Ag₆Al [I4/mmm, No. 139]; DFT-r2SCAN; interband ε2 (0.5 eV) 107; interband ε2 (0.75 eV) 57; interband ε2 (1 eV) 29; interband ε2 (1.25 eV) 13; interband ε2 (1.5 eV) 7.2; interband ε2 (2 eV) 8.1
Nb₆RuZn [I4/mmm, No. 139]; DFT-r2SCAN; interband ε2 (3 eV) 19; interband ε2 (5 eV) 12
Sr₂MgAu₄Ga₃ [P4̄m2, No. 115]; DFT-r2SCAN; interband ε2 (0.5 eV) 105; interband ε2 (0.75 eV) 42; interband ε2 (1 eV) 25; interband ε2 (1.25 eV) 24; interband ε2 (1.5 eV) 20; interband ε2 (2 eV) 14
LaCu₅Si₃ [Cmcm, No. 63]; DFT-r2SCAN; interband ε2 (0.5 eV) 58; interband ε2 (0.75 eV) 46; interband ε2 (1 eV) 43; interband ε2 (1.25 eV) 35; interband ε2 (1.5 eV) 24; interband ε2 (2 eV) 19
HfTiFe₂ [Fm3̄m, No. 225]; DFT-r2SCAN; interband ε2 (0.5 eV) 25; interband ε2 (0.75 eV) 23; interband ε2 (1 eV) 20; interband ε2 (1.25 eV) 19; interband ε2 (1.5 eV) 22; interband ε2 (2 eV) 32
BaCa₂Ga₂Ge₂ [Immm, No. 71]; DFT-r2SCAN; interband ε2 (0.5 eV) 5.1; interband ε2 (0.75 eV) 7.8; interband ε2 (1 eV) 7.7; interband ε2 (1.25 eV) 9.3; interband ε2 (1.5 eV) 13; interband ε2 (2 eV) 13
AgPdSe₄ [P2/c, No. 13]; DFT-r2SCAN; interband ε2 (3 eV) 12; interband ε2 (5 eV) 5.3
Ca₃Cu₄Ga₂ [C2/m, No. 12]; DFT-r2SCAN; interband ε2 (3 eV) 6.0; interband ε2 (5 eV) 4.3
La₄NS₃ [Cmmm, No. 65]; DFT-r2SCAN; interband ε2 (3 eV) 3.1; interband ε2 (5 eV) 3.9
Hf₄AgSi₄ [C2/m, No. 12]; DFT-r2SCAN; interband ε2 (0.5 eV) 23; interband ε2 (0.75 eV) 29; interband ε2 (1 eV) 34; interband ε2 (1.25 eV) 32; interband ε2 (1.5 eV) 26; interband ε2 (2 eV) 18
CaCuAs₂ [Pnma, No. 62]; DFT-r2SCAN; interband ε2 (0.5 eV) 38; interband ε2 (0.75 eV) 26; interband ε2 (1 eV) 16; interband ε2 (1.25 eV) 10; interband ε2 (1.5 eV) 8.5; interband ε2 (2 eV) 6.1
BaPtBiSb [Cmcm]; r2SCAN+rVV10; interband ε2 (0.5 eV) 56; interband ε2 (0.75 eV) 41; interband ε2 (1 eV) 22; interband ε2 (1.25 eV) 18; interband ε2 (1.5 eV) 15; interband ε2 (2 eV) 12
CaMgSn [P-62m]; DFT-r2SCAN; interband ε2 (0.5 eV) 0.81; interband ε2 (0.75 eV) 0.69; interband ε2 (1 eV) 0.79; interband ε2 (1.25 eV) 1.6; interband ε2 (1.5 eV) 17; interband ε2 (2 eV) 37
TiNbTe₄ [C2/m, No. 12]; r2SCAN+rVV10; interband ε2 (3 eV) 8.9; interband ε2 (5 eV) 7.5
Zr₂TiIr₉ [P4/mmm, No. 123]; DFT-r2SCAN; interband ε2 (3 eV) 25; interband ε2 (5 eV) 12
Hf₆Zr₂N [Fm3̄m, No. 225]; DFT-r2SCAN; interband ε2 (0.5 eV) 38; interband ε2 (0.75 eV) 31; interband ε2 (1 eV) 46; interband ε2 (1.25 eV) 44; interband ε2 (1.5 eV) 28; interband ε2 (2 eV) 19
Sr9Bi3N2 [P-3m1]; r2SCAN+rVV10; interband ε2 (0.5 eV) 15; interband ε2 (0.75 eV) 6.9; interband ε2 (1 eV) 7.0; interband ε2 (1.25 eV) 6.9; interband ε2 (1.5 eV) 8.3; interband ε2 (2 eV) 1.5
Bi6TaO12 [R-3]; DFT-r2SCAN; interband ε2 (0.5 eV) 4.5; interband ε2 (0.75 eV) 1.9; interband ε2 (1 eV) 1.6; interband ε2 (1.25 eV) 1.7; interband ε2 (1.5 eV) 1.3; interband ε2 (2 eV) 0.47
Sc₂Co₂Ge [Immm, No. 71]; DFT-r2SCAN; interband ε2 (0.5 eV) 29; interband ε2 (0.75 eV) 33; interband ε2 (1 eV) 27; interband ε2 (1.25 eV) 28; interband ε2 (1.5 eV) 24; interband ε2 (2 eV) 19
Hf₃Zr₄P₈ [C2/m, No. 12]; DFT-r2SCAN; interband ε2 (0.5 eV) 19; interband ε2 (0.75 eV) 14; interband ε2 (1 eV) 10; interband ε2 (1.25 eV) 11; interband ε2 (1.5 eV) 12; interband ε2 (2 eV) 12
Mg₃Pd₃In [R3̄m, No. 166]; DFT-r2SCAN; interband ε2 (3 eV) 7.8; interband ε2 (5 eV) 4.5
Zr₃PtAl₃Si₂ [P6̄2m, No. 189]; DFT-r2SCAN; interband ε2 (3 eV) 19; interband ε2 (5 eV) 12
LaPtGe [P6̄m2, No. 187]; DFT-r2SCAN; interband ε2 (0.5 eV) 21; interband ε2 (0.75 eV) 22; interband ε2 (1 eV) 38; interband ε2 (1.25 eV) 33; interband ε2 (1.5 eV) 19; interband ε2 (2 eV) 8.8
Sc₂AuAlC [P4/mmm, No. 123]; DFT-r2SCAN; interband ε2 (0.5 eV) 32; interband ε2 (0.75 eV) 32; interband ε2 (1 eV) 35; interband ε2 (1.25 eV) 20; interband ε2 (1.5 eV) 15; interband ε2 (2 eV) 13